Simulation summary

ωB97M-V//r2SCAN+rVV10 run on amorphous SiO2 with an OH coverage of 4.1 nm⁻², etch step (*O)2Si(OH)2 + HF(g) + NH3(g) → (*O)SiF(OH)2 + *OH + NH3(g) (HF breaking the Si-O back bond, with NH3 as the proton's relay), at a site where one Si atom starts bonded to O at 1.60, O at 1.63, O at 1.64, O at 1.64 Å, 1.45 nm² cell (remark: not checked against measurements; one patch of a glass that a learned potential made; one site of one small amorphous model; the surface is metastable, as it has a lower form) finished: net reaction energy including product desorption, relative to the separated reactants = -0.53 eV, overall reaction energy at the most favorable site found, separated reactants to separated products = -0.76 eV, reaction energy from the separated reactants to the adsorbed products, before desorption = -1.20 eV
r2SCAN on r2SCAN+rVV10 geometries run on amorphous Si28B6P4O75 (BPSG, 3 B : 2 P : 14 Si), reaction B-O + HBr → B-Br + H-O of one molecule with one B-O bond, at one 1.37 Å bond picked for a low transition state, with the attacked B bonded to 3 O, and the leaving O to 1 B and 1 Si at an angle of 118° to the bond (remark: the same calculation in r2SCAN+rVV10 missed its lab check on reaction energies; the glass is a bond-switching model; the attacked bond doesn't fully break) finished: reaction energy relative to the gas-phase molecule and the pristine glass (negative = exothermic) = 0.75 eV
RPBE//rev-vdW-DF2 run on the reaction Co(EtCp)2* → Co(EtCp)* + (EtCp)* on Co/Si-terminated CoSi2(110) (remark: this method puts whole depositions too far uphill) finished: ΔrE for separately adsorbed species = -0.97 eV
r2SCAN+rVV10 run on Ga2O3 in the amorphous state, reaction Ga-O + HBr → Ga-Br + H-O of one molecule with one Ga-O bond, at one 2.01 Å bond picked as typical, with the attacked Ga bonded to 6 O, and the leaving O to 3 Ga at angles of 107° and 131° to the bond (remark: this method missed its lab check on reaction energies; a learned potential made the glass; other bonds change too; the search is unsure in glasses with a metal; the molecule falls apart with no barrier) finished: reaction energy relative to the gas-phase molecule and the pristine glass (negative = exothermic) = 1.06 eV
r2SCAN+rVV10//rev-vdW-DF2 run on Al(CH3CH(CH2)CH3)F_ads → Al(CH3CH(CH2)CH3)_ads + F_ads on Ni2Al3(10-11) (Al termination) (remark: this method puts whole depositions too far uphill) finished: ΔrE for separately adsorbed species = -0.28 eV
PBE0-D3(BJ) on r2SCAN+rVV10 geometries run on amorphous Hf2Si2O5N2, reaction Hf-O + H2 → Hf-H + H-O of one molecule with one Hf-O bond, mean over 3 typical bonds (remark: the same calculation in r2SCAN+rVV10 missed its lab check on reaction energies; a learned potential made the glass; the search is unsure in glasses with a metal; at some sites the attacked bond doesn't fully break; at some sites the search may have missed a lower form) finished: reaction energy relative to the gas-phase molecule and the pristine glass (negative = exothermic) = 1.64 eV
RPBE//rev-vdW-DF2 run on H2(ad) → 2 H(ad) on the MeCp-precovered Rh(211) surface, 2.2 MeCp per nm², 1.78 nm² cell (remark: not checked against measurements; an adsorbed state may be short-lived; it may split as it lands) finished: ΔrE for separately adsorbed species = -0.52 eV
rev-vdW-DF2 run on Langmuir–Hinshelwood reaction between NH3* and Br* giving NH2* and HBr* on Si-terminated HfSi(210) (axis convention b < c < a) (remark: not checked against measurements) finished: ΔrE for separately adsorbed species = 1.69 eV